Simulation summary

BaPtAs2 [Cmcm, #63] was studied in r²SCAN, where its formation energy equals -0.97 eV/atom.
Within HSE, chalcopyrite magnesium silicon phosphide is found to have a formation energy of -0.50 eV/atom.
Within r²SCAN, pyroxene-type BiGaO3 is found to have a formation energy of -1.69 eV/atom.
Within r²SCAN, Ca6Co6IBr2 [P-6m2, #187] is found to have a formation energy of -0.61 eV/atom.
Within r²SCAN, MnFeCo2 [P4/mmm] is found to have a formation energy of -0.20 eV/atom.
Within r²SCAN+rVV10, Li2ThTe3 [C2/m, #12] is found to have a formation energy of -1.30 eV/atom.
Within r²SCAN, Ag2P3O9 [P63/mcm, #193] is found to have a formation energy of -1.76 eV/atom.
Sc7HfB16 [P6/mmm] was studied in r²SCAN, where its formation energy equals -0.93 eV/atom.
Within HSE, Ra4In6O13 [Iba2, #45] is found to have a formation energy of -1.90 eV/atom.
Within r²SCAN+rVV10, Pb3(BO3)2 [P-1, #2] is found to have a formation energy of -1.90 eV/atom.
Within r²SCAN, LaMg11Zn [C2/m] is found to have a formation energy of -0.09 eV/atom.
TcSi23O48 [P1, #1] was studied in r²SCAN, where its formation energy equals -2.90 eV/atom.
BaZr2O5 [Pnma] was studied in HSE, where its formation energy equals -3.42 eV/atom.
Ba2AsBr [R-3m, #166] was studied in r²SCAN, where its formation energy equals -1.90 eV/atom.
HfNb3C4 [Pm-3m, #221] was studied in LDA, where its formation energy equals -0.73 eV/atom.
Mn7ZnN2 [P4/mmm, #123] was studied in optB86b-vdW, where its formation energy equals -0.29 eV/atom.